Calculated properties

When TlIn4Cl2Br3 (space group C2/m, #12) is calculated with r2SCAN+rVV10, the E_f is -0.91 eV/atom.